compound	case	theory	remark	stiffness coefficient C44 [GPa]	stiffness coefficient C55 [GPa]	stiffness coefficient C66 [GPa]
polar orthorhombic (Pca21) Hf0.5Zr0.5O2 with La on 12.5% of the cation sites and compensating vacancies on 3.12% of the O sites	(111) film at 0% biaxial strain, one quasi-random Hf14Zr14La4O62 cell, single domain, axis 1 the long one and 3 along the polarization as counted from fluorite	r²SCAN+rVV10	not checked against measurements	64	56	78